Computed values

r2SCAN+rVV10 predicts that the (001) surface of TiSCl (Pmmn) has an E_surf of 0.1 J m-2. r²SCAN predicts that Al2Se2S (Imm2) has a V/N of 24 A^3/atom. r2SCAN+rVV10 gives Ba3Te2Cl (I4/mmm) a magnetic moment of 0.0 μB/atom. r2SCAN+rVV10 predicts that Al2SbAs (P-4m2) has a calculated direct gap Eg^dir of 1.03 eV and a bandgap calculated with spin–orbit coupling (SOC) of 0.86 eV. r²SCAN predicts that Zr2N (P-3m1) has a G of 72 GPa and a tensile modulus of 189 GPa. G0W0 with spin-orbit coupling predicts that dolomite-type SrSn(BO3)2 (R-3) has a calculated energy gap of 6.9 eV. a hydrogen-like model (on r2SCAN's band mass) predicts that a Hg substitutional on Ga in AlGaSb2 (R3m) (remark: a hydrogen-like estimate) has an acceptor transition level relative to the valence band maximum of 0.03 eV and a depth of the defect's deepest level from the nearer band edge of 0.03 eV. r²SCAN predicts that Ca2RuO4 (dicalcium ruthenate) (P2_1/c) has a G of 44 GPa and a tensile modulus of 120 GPa. a learned potential, on slabs that it relaxed and DFT didn't gives Cu5LaSi3 (Cmcm) a Wulff-averaged surface energy from slabs optimized by a machine learning interatomic potential without DFT relaxation of 1.603 J m-2, an area fraction of the dominant facet family in the Wulff shape (MLIP-relaxed slabs, no DFT relaxation) of 21 %, a Wulff shape flatness (MLIP-relaxed slabs, no DFT relaxation) of 1.03, a Wulff shape elongation (MLIP-relaxed slabs, no DFT relaxation) of 1 and a Wulff particle sphericity Ψ (surface slabs relaxed by a machine-learning force field, not DFT) of 0.98. a fit to the RPA's screening (on r2SCAN's bands) gives Ga2Ge2O7 (C2/c) a reciprocal screening length of 1.39 Å⁻¹. r²SCAN predicts that VAlB (Cmcm) has a formation enthalpy of -0.6 eV/atom. r²SCAN predicts that the (010) surface of Mn3Zn11 (Immm) (remark: on the first side of (010), next to Zn) has a dissociative chemisorption energy of H2O with fragments on neighbouring sites at the r²SCAN level of -0.79 eV. HSE06, as a correction to r2SCAN+rVV10 predicts that the (001) face of CdAg2SiSe3S (Cm) has an ionization energy (HSE06) of 5.40 eV and a HSE06 electron affinity of the most stable surface of 3.80 eV. r²SCAN predicts that GdO(NO3) (Aem2) has a G of 24 GPa and a tensile modulus of 57 GPa. r²SCAN gives Ge4Se3S (P-1) an electronic part of the relative permittivity at the r²SCAN level of 12.26. RPBE predicts that the (111) face of AuCu3-type In3Y has a H adsorption energy (RPBE) of 0.16 eV. r2SCAN+U gives the (100) face of Mo2WO6 (P4_2/mnm) an E_surf of 1.5 J m-2. r²SCAN predicts that the (0001) face of AlCr3C2 (P6_3/mmc) (slab: large) has an energy of hydrogen adsorption with the regularized-restored SCAN (r²SCAN) functional of -0.90 eV. HSEsol gives TaAl16Bi7Se32 (I4) (remark: the magnetic order is undecided) a magnetic moment of 0.0 μB/atom. r²SCAN gives MnBaTeO6 (P312) a magnetic moment of 0.0 μB/atom. PBEsol predicts that Mn5Si3 (P6_3/mcm) has a formation enthalpy of -0.4 eV/atom. In experiments on it, the formation enthalpy is -48 kcal/mol, or -0.26 eV/atom (D88, 298 K). r²SCAN gives the (100) face of In4La (Imma) an E_surf of 0.7 J m-2. r²SCAN predicts that the (111) face of VRu2Ge (Fm-3m) has an E_surf of 2.2 J m-2. RPBE predicts that the (100) face of pyrite-type CdS2 (Pa-3) (remark: relaxed again to a volume 9% larger than its try's) has a H adsorption energy (RPBE) of 0.46 eV.